Relaxed structures from a DFT study of Ge on Ga's site at the perfect screw dislocation in GaAs (F-43m)

They can include metastable forms and reference structures, such as a clean host or a free molecule. Learned potentials proposed many of the starting structures, and made any amorphous part.

The defect in the dipole's cell (As288Ga287Ge, charge +1), relaxed in r2SCAN:
576
Lattice="21.2493 -19.6576 2.0034 20.655 19.6576 -2.0062 0 0 16.0337" pbc="T T T"
Ga 30.112 10.234 -0.974
As 27.779 9.466 -0.757
Ga 13.839 6.887 -0.678
As 13.847 9.342 -0.74
As 25.468 6.18 -0.563
Ga 16.152 10.197 -0.623
Ga 23.15 10.281 -0.555
As 16.141 12.642 -0.562
Ga 25.447 13.567 -0.595
As 18.505 6.113 -0.51
Ga 20.812 6.932 -0.471
As 20.811 9.416 -0.533
As 23.123 12.728 -0.514
Ga 18.445 13.474 -0.502
Ga 18.538 3.654 -0.359
As 18.444 15.923 -0.318
Ga 20.743 16.786 -0.299
Ga 40.732 0.402 0.024
As 20.664 19.232 -0.031
Ga 5.793 0.486 0.11
Ga 29.991 0.557 0.299
As 25.697 -3.656 0.388
Ga 14.125 -2.957 0.382
As 5.691 2.924 0.383
Ga 35.98 3.606 0.43
Ga 28.009 -2.809 0.471
As 33.672 2.734 0.602
Ga 8.006 3.697 0.62
As 11.855 -3.883 0.693
As 8.011 6.163 0.733
As 30.4 -6.945 0.839
Ga 11.816 -6.298 0.772
Ga 31.289 6.955 0.904
As 10.336 9.402 0.984
As 31.292 9.413 0.982
As 9.463 -6.968 1.118
Ga 10.33 6.94 1.063
Ga 32.704 -6.141 1.199
As 28.942 6.255 1.217
Ga 12.663 10.179 1.21
As 32.692 -3.659 1.294
As 12.731 2.787 1.332
Ga 28.951 3.832 1.294
Ga 26.633 10.285 1.291
As 15.02 6.098 1.376
Ga 24.313 6.992 1.45
As 17.319 9.377 1.432
As 24.309 9.451 1.42
As 26.622 12.745 1.363
Ga 14.968 13.459 1.43
Ga 7.048 -2.763 1.526
Ga 15.035 3.631 1.523
As 22 6.146 1.528
Ga 17.345 6.892 1.48
Ge 19.637 10.22 1.477
As 19.625 12.68 1.522
Ga 21.97 13.515 1.521
As 4.744 -3.635 1.583
Ga 35.024 -2.922 1.583
As 26.662 2.907 1.58
As 10.714 -0.566 1.659
As 19.71 2.845 1.683
Ga 22.014 3.684 1.669
As 21.895 15.964 1.68
As 34.887 -0.48 1.904
Ga 12.949 0.368 1.919
Ga 26.603 0.437 1.899
As 17.503 -0.457 2.025
As 24.337 -0.397 1.984
Ga 2.287 0.439 2.002
Ga 19.795 0.395 1.972
Ga 37.214 0.374 2.005
As 6.96 -0.33 2.094
As 20.009 -16.808 2.292
Ga 22.312 -15.953 2.306
As 22.195 -3.694 2.288
Ga 17.571 -2.909 2.276
Ga 24.495 -2.838 2.326
As 22.285 -13.5 2.444
As 19.922 -6.991 2.442
Ga 22.231 -6.147 2.446
As 15.27 -3.754 2.404
As 37.169 2.813 2.386
Ga 4.536 3.731 2.405
Ga 17.626 -12.746 2.491
Ga 24.597 -12.662 2.517
As 17.62 -10.288 2.542
As 24.594 -10.204 2.547
Ga 19.933 -9.447 2.492
Ga 15.282 -6.208 2.539
As 15.31 -13.587 2.59
As 26.909 -6.904 2.606
As 29.264 -3.625 2.611
Ga 10.618 -2.912 2.613
Ga 26.906 -9.36 2.68
As 9.178 3.014 2.722
Ga 32.475 3.637 2.742
Ga 12.969 -9.478 2.758
As 12.971 -7.029 2.773
Ga 29.238 -6.095 2.785
As 32.476 6.102 2.835
Ga 30.024 0.607 2.905
Ga 30.116 10.25 3.039
Ga 9.079 0.609 3.068
As 11.525 6.108 3.136
As 33.913 -7.029 3.199
Ga 8.298 -6.096 3.187
Ga 11.526 3.639 3.232
As 30.126 3.01 3.253
Ga 13.841 6.915 3.341
Ga 27.785 7.011 3.276
As 13.838 9.378 3.262
As 27.786 9.466 3.271
As 8.319 -3.627 3.361
Ga 31.559 -2.91 3.36
As 25.469 6.188 3.45
Ga 16.148 10.208 3.443
Ga 23.15 10.273 3.428
Ga 25.443 13.558 3.408
As 18.498 6.102 3.513
Ga 20.807 6.928 3.509
As 20.812 9.415 3.485
As 16.132 12.655 3.452
As 23.123 12.719 3.507
As 36.216 -3.749 3.569
Ga 3.549 -2.835 3.647
As 16.216 2.806 3.587
Ga 25.489 3.731 3.567
Ga 18.437 13.482 3.566
Ga 38.516 -2.904 3.697
As 23.185 2.887 3.692
Ga 18.527 3.639 3.654
As 18.428 15.936 3.682
Ga 20.729 16.793 3.721
As 38.455 -0.455 3.947
As 27.907 -0.332 3.879
As 3.386 -0.397 3.989
As 20.959 -0.426 4
Ga 16.263 0.365 3.969
Ga 23.236 0.436 3.972
Ga 40.748 0.402 4
As 20.637 19.239 3.993
As 13.936 -0.485 4.07
Ga 5.655 0.439 4.074
Ga 33.895 0.371 4.056
As 23.483 -16.772 4.286
Ga 18.826 -16 4.327
As 18.737 -3.73 4.294
Ga 21.036 -2.876 4.264
As 31.662 -0.566 4.314
Ga 18.762 -6.184 4.441
As 25.688 -3.639 4.392
Ga 14.081 -2.93 4.389
Ga 27.989 -2.768 4.446
As 5.711 2.906 4.393
As 18.801 -13.544 4.473
As 25.763 -13.474 4.527
Ga 21.114 -12.699 4.457
As 21.105 -10.243 4.498
Ga 23.42 -9.401 4.534
As 16.454 -7.024 4.528
As 23.41 -6.943 4.475
Ga 35.984 3.632 4.455
Ga 14.146 -12.764 4.641
Ga 16.458 -9.479 4.564
Ga 25.724 -6.098 4.565
As 33.679 2.785 4.643
Ga 28.076 -12.654 4.699
As 14.146 -10.313 4.712
As 28.077 -10.201 4.706
As 11.746 -3.663 4.679
Ga 7.999 3.832 4.68
Ga 11.763 -6.147 4.773
As 7.989 6.255 4.757
Ga 30.402 -9.421 4.936
As 30.409 -6.967 4.853
Ga 31.283 6.939 4.905
As 10.343 9.413 4.992
As 31.288 9.4 4.985
As 9.454 -6.945 5.137
Ga 10.334 6.955 5.071
Ga 32.757 -6.294 5.201
As 28.961 6.163 5.239
As 32.801 -3.88 5.279
Ga 12.668 10.186 5.253
Ga 26.603 10.293 5.295
As 12.72 2.732 5.37
Ga 28.956 3.696 5.353
As 15.009 6.069 5.382
As 17.316 9.37 5.441
As 24.283 9.45 5.43
As 26.603 12.743 5.377
Ga 7.068 -2.807 5.5
Ga 15.027 3.602 5.54
As 21.982 6.166 5.532
Ga 17.32 6.908 5.493
Ga 24.298 6.992 5.458
Ga 19.611 10.235 5.501
As 19.633 12.683 5.54
Ga 14.969 13.455 5.463
Ga 21.947 13.529 5.535
As 4.75 -3.651 5.585
Ga 35.068 -2.951 5.592
As 26.639 2.925 5.59
Ga 9.043 0.555 5.673
As 19.709 2.847 5.689
Ga 22.008 3.703 5.668
As 21.915 15.98 5.683
As 35.137 -0.504 5.933
Ga 19.778 0.395 5.949
Ga 26.74 0.484 5.862
As 17.497 -0.464 5.972
As 6.834 -0.389 6.024
As 24.436 -0.379 5.989
Ga 2.278 0.439 6.049
Ga 37.379 0.377 6.018
Ga 12.852 0.325 6.134
As 20.008 -16.81 6.294
Ga 22.311 -15.96 6.309
As 22.208 -3.683 6.305
Ga 17.561 -2.913 6.27
Ga 24.51 -2.823 6.343
As 22.288 -13.506 6.45
As 15.262 -3.764 6.384
As 37.196 2.81 6.387
Ga 4.532 3.729 6.387
Ga 17.631 -12.735 6.503
Ga 24.599 -12.664 6.526
Ga 19.938 -9.44 6.503
As 19.928 -6.984 6.456
Ga 15.279 -6.217 6.534
Ga 22.239 -6.14 6.458
As 15.316 -13.569 6.611
As 17.624 -10.279 6.556
As 24.59 -10.209 6.554
As 26.898 -6.928 6.608
As 29.22 -3.651 6.588
Ga 12.962 -9.484 6.732
Ga 26.907 -9.386 6.681
As 12.961 -7.029 6.72
As 9.171 2.868 6.654
Ga 29.216 -6.108 6.782
Ga 10.613 -3.016 6.826
Ga 32.432 3.643 6.784
As 31.645 -0.589 6.906
As 32.458 6.107 6.851
Ga 30.105 10.234 7.043
As 10.697 -0.591 7.084
As 11.507 6.1 7.139
Ga 8.274 -6.105 7.209
Ga 31.556 -3.014 7.164
Ga 11.48 3.637 7.207
Ga 27.771 7.021 7.25
As 33.909 -7.02 7.27
As 30.122 2.873 7.337
Ga 13.835 6.887 7.344
As 13.84 9.341 7.273
As 27.77 9.467 7.26
As 8.274 -3.649 7.403
Ga 16.146 10.183 7.431
Ga 25.435 13.564 7.425
As 18.508 6.121 7.516
As 25.462 6.185 7.455
Ga 20.815 6.963 7.532
As 20.81 9.421 7.485
Ga 23.123 10.268 7.452
As 16.15 12.636 7.459
As 23.117 12.722 7.514
As 36.211 -3.754 7.607
As 16.24 2.813 7.603
Ga 25.479 3.728 7.602
Ga 18.454 13.484 7.554
Ga 38.511 -2.909 7.722
Ga 3.566 -2.821 7.65
As 23.172 2.893 7.694
Ga 18.537 3.665 7.659
As 18.44 15.934 7.694
Ga 20.74 16.789 7.724
Ga 33.799 0.33 7.856
Ga 23.225 0.439 7.942
As 38.451 -0.462 8.017
As 3.488 -0.38 8.002
As 20.932 -0.421 7.992
As 27.782 -0.386 7.965
Ga 16.428 0.375 7.972
Ga 40.732 0.403 8.042
As 20.664 19.236 7.986
As 14.187 -0.507 8.058
Ga 5.793 0.485 8.128
As 23.475 -16.769 8.298
Ga 18.839 -15.99 8.336
As 18.722 -3.723 8.299
Ga 21.023 -2.871 8.268
Ga 29.99 0.558 8.317
Ga 18.752 -6.179 8.448
As 25.697 -3.655 8.405
Ga 14.124 -2.958 8.399
As 5.689 2.923 8.4
Ga 35.98 3.608 8.447
As 18.81 -13.539 8.48
As 25.766 -13.473 8.538
Ga 21.12 -12.697 8.462
As 21.109 -10.243 8.505
Ga 23.422 -9.403 8.544
As 16.441 -7.017 8.538
As 23.411 -6.948 8.485
Ga 28.009 -2.808 8.488
Ga 16.447 -9.474 8.574
Ga 25.724 -6.11 8.573
As 33.671 2.735 8.619
Ga 8.005 3.696 8.637
Ga 14.131 -12.748 8.653
Ga 28.072 -12.632 8.743
As 14.125 -10.285 8.721
As 28.078 -10.182 8.73
As 11.855 -3.884 8.71
Ga 11.814 -6.299 8.789
As 8.009 6.162 8.75
Ga 30.41 -9.409 8.946
As 30.401 -6.945 8.855
Ga 31.285 6.956 8.922
As 10.333 9.4 9
As 31.288 9.413 8.999
As 9.461 -6.969 9.136
Ga 10.328 6.939 9.08
Ga 32.705 -6.143 9.218
As 28.937 6.256 9.234
Ga 12.659 10.176 9.227
As 32.693 -3.659 9.311
As 12.726 2.781 9.348
Ga 28.948 3.834 9.312
Ga 26.616 10.284 9.31
As 15.014 6.088 9.392
As 17.322 9.377 9.444
As 24.293 9.457 9.438
As 26.618 12.744 9.38
Ga 14.972 13.455 9.447
Ga 7.046 -2.765 9.544
Ga 15.028 3.629 9.539
As 21.988 6.159 9.543
Ga 17.325 6.92 9.494
Ga 24.3 7.001 9.467
Ga 19.629 10.223 9.494
As 19.626 12.676 9.543
Ga 21.935 13.523 9.54
As 4.743 -3.636 9.602
Ga 35.025 -2.921 9.602
As 26.658 2.91 9.597
As 10.712 -0.569 9.676
As 19.709 2.849 9.699
Ga 22.009 3.7 9.684
As 21.902 15.972 9.698
As 34.887 -0.479 9.92
Ga 12.946 0.365 9.936
Ga 26.602 0.441 9.916
As 17.503 -0.456 10.042
As 24.335 -0.392 10.001
Ga 2.287 0.442 10.02
Ga 19.794 0.4 9.988
Ga 37.214 0.375 10.021
As 6.959 -0.331 10.112
As 20.009 -16.807 10.307
Ga 22.312 -15.953 10.323
As 22.195 -3.693 10.305
Ga 17.571 -2.908 10.292
Ga 24.494 -2.835 10.343
As 15.27 -3.754 10.421
As 37.169 2.814 10.402
Ga 4.536 3.732 10.423
As 22.286 -13.5 10.46
Ga 17.626 -12.746 10.507
Ga 24.597 -12.662 10.533
Ga 19.933 -9.447 10.508
As 19.922 -6.99 10.459
Ga 22.231 -6.146 10.463
As 15.309 -13.586 10.606
As 17.62 -10.288 10.559
As 24.595 -10.204 10.563
As 26.909 -6.904 10.623
Ga 15.281 -6.208 10.556
As 29.264 -3.625 10.628
Ga 10.615 -2.914 10.629
Ga 26.908 -9.36 10.696
As 9.177 3.013 10.739
Ga 12.965 -9.478 10.775
As 12.97 -7.029 10.79
Ga 29.238 -6.095 10.801
Ga 32.474 3.637 10.759
Ga 30.024 0.607 10.922
As 32.475 6.102 10.851
Ga 9.078 0.608 11.085
Ga 30.111 10.25 11.056
As 33.915 -7.031 11.216
Ga 8.293 -6.097 11.204
Ga 11.525 3.639 11.247
As 11.522 6.107 11.153
As 30.125 3.011 11.269
Ga 27.78 7.012 11.294
As 13.827 9.379 11.283
As 27.779 9.468 11.288
As 8.317 -3.628 11.379
Ga 31.56 -2.91 11.377
Ga 13.837 6.917 11.351
Ga 16.141 10.195 11.421
Ga 25.432 13.556 11.423
As 18.501 6.109 11.519
As 25.463 6.192 11.466
Ga 20.809 6.957 11.536
As 20.808 9.414 11.5
Ga 23.121 10.261 11.458
As 16.14 12.649 11.463
As 23.116 12.714 11.514
Ga 18.447 13.493 11.545
As 36.218 -3.75 11.586
As 16.216 2.807 11.602
Ga 25.485 3.735 11.584
Ga 38.517 -2.899 11.714
Ga 3.548 -2.828 11.665
As 23.181 2.895 11.709
Ga 18.525 3.651 11.667
As 18.426 15.943 11.703
Ga 20.728 16.797 11.733
As 27.907 -0.332 11.895
As 38.455 -0.451 11.963
As 3.389 -0.392 12.007
As 20.959 -0.424 12.016
Ga 16.263 0.367 11.985
Ga 23.234 0.442 11.988
Ga 40.748 0.405 12.017
As 20.638 19.242 12.01
As 13.936 -0.485 12.086
Ga 5.656 0.442 12.091
Ga 33.896 0.371 12.072
As 23.483 -16.77 12.303
Ga 18.826 -15.999 12.344
As 18.737 -3.729 12.311
Ga 21.036 -2.875 12.281
As 31.662 -0.566 12.331
As 25.688 -3.638 12.408
Ga 14.08 -2.93 12.406
As 5.712 2.909 12.411
As 18.802 -13.544 12.489
As 25.763 -13.473 12.544
Ga 21.114 -12.699 12.473
As 21.106 -10.242 12.514
As 16.453 -7.024 12.545
As 23.41 -6.943 12.492
Ga 18.762 -6.183 12.457
Ga 27.989 -2.767 12.462
Ga 35.984 3.631 12.472
Ga 16.458 -9.479 12.58
Ga 23.42 -9.401 12.551
Ga 25.724 -6.098 12.581
Ga 14.145 -12.764 12.657
Ga 28.076 -12.654 12.716
As 14.145 -10.313 12.728
As 28.077 -10.201 12.723
As 11.746 -3.663 12.696
As 33.679 2.785 12.659
Ga 8 3.834 12.697
Ga 11.762 -6.148 12.79
As 7.989 6.256 12.775
As 30.408 -6.967 12.869
Ga 31.283 6.938 12.922
Ga 30.401 -9.421 12.953
As 10.34 9.413 13.012
As 31.288 9.399 13
Ga 10.334 6.955 13.086
As 9.452 -6.945 13.153
Ga 32.757 -6.295 13.214
As 32.802 -3.88 13.296
As 28.961 6.163 13.254
Ga 12.664 10.187 13.269
Ga 26.604 10.294 13.318
As 12.721 2.733 13.386
Ga 28.956 3.696 13.37
As 15.009 6.07 13.394
As 17.316 9.37 13.437
As 26.604 12.745 13.39
Ga 7.066 -2.807 13.517
Ga 17.32 6.908 13.494
Ga 24.298 6.993 13.48
As 24.284 9.451 13.45
Ga 19.611 10.236 13.482
As 19.633 12.683 13.536
Ga 14.969 13.454 13.46
Ga 21.948 13.53 13.536
As 4.75 -3.651 13.6
Ga 35.069 -2.951 13.606
As 26.639 2.925 13.605
Ga 15.027 3.603 13.553
As 21.982 6.167 13.553
Ga 9.044 0.556 13.69
As 19.708 2.848 13.702
Ga 22.008 3.704 13.691
As 21.915 15.981 13.695
As 35.138 -0.504 13.95
Ga 26.74 0.484 13.878
As 17.497 -0.464 13.988
As 6.835 -0.387 14.041
As 24.436 -0.379 14.004
Ga 19.778 0.395 13.964
Ga 37.38 0.375 14.036
Ga 12.853 0.326 14.15
Ga 2.279 0.442 14.065
As 20.009 -16.808 14.311
Ga 22.311 -15.959 14.326
As 22.208 -3.683 14.321
Ga 17.561 -2.913 14.286
As 15.262 -3.763 14.401
Ga 24.51 -2.824 14.359
As 37.197 2.808 14.405
Ga 4.533 3.731 14.405
As 22.288 -13.505 14.466
Ga 17.631 -12.736 14.519
Ga 24.599 -12.663 14.543
Ga 19.938 -9.44 14.52
As 19.928 -6.984 14.472
Ga 22.239 -6.14 14.474
As 15.317 -13.57 14.627
As 17.624 -10.279 14.572
As 24.589 -10.209 14.571
As 26.898 -6.928 14.625
Ga 15.279 -6.217 14.55
As 29.22 -3.651 14.604
Ga 12.962 -9.484 14.748
Ga 26.907 -9.385 14.698
As 12.961 -7.029 14.736
As 9.173 2.87 14.671
Ga 29.216 -6.108 14.798
Ga 10.614 -3.014 14.843
Ga 32.433 3.643 14.8
As 31.646 -0.589 14.922
As 32.46 6.107 14.867
As 10.698 -0.59 15.101
Ga 8.275 -6.104 15.225
Ga 31.556 -3.014 15.179
Ga 11.482 3.639 15.223
As 11.509 6.102 15.157
As 33.907 -7.019 15.286
Ga 27.776 7.019 15.267
As 8.274 -3.648 15.419
As 30.123 2.872 15.353
As 36.212 -3.755 15.623
As 16.239 2.812 15.618
Ga 25.483 3.724 15.62
Ga 38.512 -2.911 15.738
Ga 3.567 -2.82 15.664
As 23.176 2.887 15.711
Ga 33.8 0.33 15.873
As 38.452 -0.465 16.038
As 3.489 -0.379 16.018
As 20.932 -0.422 16.008
As 27.782 -0.387 15.981
Ga 16.428 0.374 15.989
Ga 23.226 0.433 15.959
As 14.187 -0.506 16.074
As 23.476 -16.767 16.315
As 18.722 -3.723 16.316
Ga 21.023 -2.872 16.284
Ga 18.839 -15.99 16.353
As 18.81 -13.539 16.497
Ga 21.12 -12.698 16.479
As 21.109 -10.243 16.522
As 23.41 -6.949 16.502
Ga 18.752 -6.179 16.465
As 25.766 -13.472 16.556
Ga 16.448 -9.474 16.59
Ga 23.421 -9.403 16.561
As 16.441 -7.017 16.555
Ga 25.723 -6.11 16.589
Ga 14.132 -12.749 16.67
As 14.125 -10.286 16.737
As 28.077 -10.181 16.749
Ga 28.072 -12.63 16.76
Ga 30.408 -9.409 16.965
